Calculated properties

amorphous InGaZnO4, In atom (bonded to 5 O; 3.81 Å from the defect) at an O vacancy with one H 2.6 Å away (charge -1; as H on metal; the missing O was bonded to 1 In, 1 Ga and 1 Zn; the metals nearest to the vacant site are In at 1.5 Å, Ga at 1.6 Å, Ga at 2.6 Å, Ga at 3.5 Å and Ga at 3.6 Å) by r²SCAN (remark: such values missed their lab check, which had only other elements; a learned potential made the glass; the structure isn't a minimum in HSE06; metals trap two of the electrons, and in HSE06 such forms are almost never as stable as charge +1) → ¹¹⁵In nuclear quadrupole coupling constant (C_Q) 272 MHz, EFG asymmetry parameter η 0.41
amorphous GeSe2, reaction Ge-Se + H2S → Ge-SH + H-Se of one molecule with one Ge-Se bond, at one 2.36 Å bond picked as typical, with the attacked Ge bonded to 4 Se, and the leaving Se to 2 Ge at an angle of 102° to the bond, at the transition state by r²SCAN+rVV10 (remark: a learned potential made the glass) → Bader charge on Ge at the site of attack 1.05 e, Bader charge on the leaving Se atom -0.55 e, net atomic charge of the molecule's S from Bader analysis -0.23 e, net Bader charge on the transferring H 0.16 e
the gas-phase ligand exchange Cu(P(CH3)3)(acac) + Si2H6 → CuH(P(CH3)3) + CH3C(O)CHC(CH3)OSiH2SiH3, acac: acetylacetonate by PW6B95-D3(BJ) on a saddle from the learned potential OrbMol-v2 (remark: not checked against measurements; DFT didn't confirm this saddle) → singlet TS electronic energy with respect to the isolated reactants 55.9 kJ/mol
NH<sub>3</sub>* → NH<sub>2</sub>* + H* on Ir(111) precovered with 9.7 O/nm², lateral cell area: 1.03 nm² by harmonic transition-state theory on optB88-vdW//rev-vdW-DF2 (remark: the same calculation in rev-vdW-DF2 missed its lab check on clean surfaces' barriers; the layer rearranges into a higher form than its reference, and a lower one may exist; the barrier may be too high, as the path starts above the reactants' lowest state; the search may have missed a lower arrangement of the layer) → decadic logarithm of the forward rate coefficient in s⁻¹ at 200 °C -5.7, decadic logarithm of the forward rate coefficient in s⁻¹ at 300 °C -2.4, decadic logarithm of the forward rate coefficient in s⁻¹ at 400 °C -0.1, log10 of the reverse rate constant in s⁻¹ at 300 °C, per site at unit coverages 10.8
the aqueous cleavage of the Si-N bond of SiF3-NHSiH3 (a cluster model of silicon nitride) by H3PO4, 4 further explicit waters, etchant at 1 mol/L, associative path by ωB97M-V/SMD//B3LYP-D4 (remark: this method missed its lab check) → E<sub>el</sub>(TS4, H transfer) − E<sub>el</sub>(separated reactants) -100.0 kJ/mol, ΔE<sub>el</sub> for separated reactants → Int4 (adduct) -103.2 kJ/mol, electronic energy of the fifth saddle point (breaking of the silicon–nitrogen bond) measured from the separated-reactant limit -50.1 kJ/mol, E<sub>elec</sub>(PC) rel. to isolated reactants -110.6 kJ/mol
bare Rh(111), band of the bend of CH bonded to two C and Ru (the 6th highest in wavenumber of 6 such; 3 modes per cell) at the reacting site after the step RuCp2 → Ru(C5H5)* + C5H5*, 1.0 nm² cell by r²SCAN+rVV10 (remark: such values missed their lab check in r2SCAN+rVV10; the product may have lower forms) → intensity-weighted harmonic frequency ΣI_iω_i/ΣI_i 791 cm⁻¹, ω<sub>harm</sub> (D in place of H) 610 cm⁻¹
the gas-phase dissociation Mn(O2CH)2 → Mn(O2CH) + O2CH by CCSD(T)//ωB97X-D3(BJ) (remark: not checked against measurements) → bond cleavage energy at 0 K 5.11 eV
wurtzite aluminum nitride, vacancy–gallium defect pair (V<sub>Al</sub>–Ga<sub>Al</sub>), charge -1, spin 1, about C1 symmetry, nucleus: Al with 4 N at 1.87 to 1.89 Å, 1.87 Å from the atom with the most spin by DD-PBE0 on HSE06 geometries (remark: the isotropic part lacks core polarization) → isotropic ²⁷Al HFCC -13.9 MHz, ²⁷Al anisotropic hyperfine constant b (A∥ = a + 2b) 0.58 MHz
tungsten carbide (space group P-6m2), interstitial rhodium atom (Rh<sub>i</sub>) by r²SCAN → QTAIM atomic charge q(Rh) -0.59 e, local magnetic moment on Rh 0 Bohr magnetons, relaxation volume 21.7 Å3, d<sub>min</sub>(Rh-C) 1.90 Å, d<sub>min</sub>(Rh-W) 2.33 Å
free-standing ZrO<sub>2</sub> slab (parent phase: polar orthorhombic Pca21, orientation: (001), cation layers: 6), polar direction c, 1×2 lateral cell, positive face capped with 2 OH⁻ and negative face with 2 H⁺, 1 Be atoms on the Zr sublattice and 1 vacant O site per 53 Å² cell, dopants confined to the outermost cation layer of the positive-polarity face by LDA on r²SCAN+rVV10 geometries (remark: not checked against measurements; includes a lasting rearrangement of the host; sensitive to the arrangement of H) → change in vacuum-level offset upon doping (positive-polarization face minus negative-polarization face) 0.16 eV
monoclinic gallium(III) oxide, gallium-site chromium (Cr<sub>Ga</sub>), oct. Ga site, charge state 0, 2S = 3 by HSE06 (partly with r²SCAN force constants) + T-matrix (remark: not checked against measurements; leaves out scattering by the defect's spin or reorientation) → lowest resonant phonon-scattering frequency, sharp or broad, from the scattering phase shifts 5.2 THz
polar Pca2₁ ZrO<sub>2</sub> containing Sc on 12.5% of cation sites together with compensating O-site vacancies on 3.12% of O sites, Zr<sub>28</sub>Sc<sub>4</sub>O<sub>62</sub> SQS supercell, one configuration, matched to the polar phase's (001) plane at +2% biaxial strain, own lowest-energy orientation by r²SCAN+rVV10 → effective CN of Sc 6.0, average bond length of Sc 2.139 Å, effective CN of Zr 6.4, average bond length of Zr 2.145 Å, effective CN of O 3.3, average bond length of O 2.146 Å